Compound; Space group; Method; Calculated min. direct gap [eV]
BeMn4Se5; I-4, tetragonal; HSE06; 3.14
Ag3Se4V; P-43m, cubic; HSE06; 1.81